Calculated properties

## monoclinic NiAl$_{2}$ (C2/m)
r²SCAN results
lattice constant a: 13.34 Å
lattice constant b: 2.779 Å
lattice constant c: 4.460 Å
density: 4.707 g/cm³
mean distance to the nearest neighbour: 2.477 Å
β of the conventional cell: 106.0 °

## orthorhombic ordered Si$_{0.5}$Ge$_{0.3}$Sn$_{0.2}$ (Imm2), Vac$_{Si}^{×}$ defect (site 1 of 5), 30-atom supercell
r²SCAN results
mean outward shift of the defect site's first shell of neighbours: -0.275 Å
largest shift of a host atom: 0.412 Å

## monoclinic CuCdAlS$_{3}$ (Cm), (010) surface, 5.7 Å thick film
r²SCAN results
surface energy: 0.56 J/m²

## trigonal Mg$_{3}$Cu$_{2}$Zn$_{2}$P$_{4}$ (P$\bar{3}$m1), C$_{P}$ defect (3-fold site), 1 of 12 replaced
r²SCAN results
lattice constant a: 3.877 Å
lattice constant c: 13.25 Å
mean distance from the doped site to its 3 nearest neighbours: 2.081 Å
change in volume per atom: -3.614 %

## trigonal CaMg$_{2}$N$_{2}$ (P$\bar{3}$m1), Ge$_{N}$ defect, 1 of 18 replaced
r²SCAN results
lattice constant a: 3.582 Å
lattice constant c: 6.154 Å
mean distance from the doped site to its 4 nearest neighbours: 2.492 Å
change in volume per atom: 4.543 %

## C15 TaV$_{2}$, Li$_{V}$ defect, 1 of 16 replaced
HSE06 results
density of states within about 0.4 eV of the Fermi level: 0.657 states/eV per atom

## Ag2Cd3HgAl2S8 (Pm)
LDA results
remark: doubtful: it includes the strain energy of another functional's geometry
energy of mixing from AgCd2AlS4 and AgHg2AlS4 in the Ama2 structure: 1.369 meV/atom

## tetragonal MoRh$_{3}$Zn$_{2}$ (P4/mmm)
OFR2 results
remark: doubtful: it includes the strain energy of another functional's geometry
formation energy: -0.32 eV per atom

## CsMgBi (P4/nmm), (100) surface, 7.5 Å film
PBEsol results
mean distance to the nearest neighbour: 3.202 Å
distance between the film's outermost nuclei: 5.576 Å
shortest distance between two atoms: 2.838 Å

## Pt2Se3Te (P2/m)
r²SCAN results
density of states within about 0.4 eV of the Fermi level: 0.261 states/eV per atom

## tetragonal TaFe$_{2}$Al (P4/mmm), Zn$_{Al}$ defect, 1 of 8 replaced
SOGGA results
remark: doubtful: it includes the strain energy of another functional's geometry
substitution energy: 1.25 eV

## monoclinic SrAg$_{3}$Ga$_{2}$ (C2/m)
r²SCAN results
lattice constant a: 16.55 Å
lattice constant b: 4.348 Å
lattice constant c: 7.907 Å
density: 7.123 g/cm³
mean distance to the nearest neighbour: 2.719 Å
β of the conventional cell: 115.5 °